crystal	symmetry	system	method	result
Cu3Au-type MnNi₃	-	on the lattice of Ni3Pd	DFT-HSE06	lowest optical phonon at the zone centre (negative if imaginary) 175.3 cm⁻¹
LiO	P42/mnm	-1% biaxial strain in the (001) plane	DFT-PBEsol	lowest optical phonon at the zone centre (negative if imaginary) 90.29 cm⁻¹
Ca2CuO2Br	R-3m	-	DFT-PBEsol	lowest optical phonon at the zone centre (negative if imaginary) 77.55 cm⁻¹; mean electronic relative permittivity 4.176; mean lattice thermal conductivity at 300 K 5.152 W/(m K); lattice thermal conductivity across the c axis at 300 K 5.627 W/(m K); lattice thermal conductivity along the c axis at 300 K 4.202 W/(m K); mean lattice thermal conductivity at 300 K with a single isotope of each element 5.230 W/(m K)
orthorhombic OsCu₅ intermetallic	Cmmm	on the lattice of OsPt5	DFT-HSE06	lowest optical phonon at the zone centre (negative if imaginary) 90.93 cm⁻¹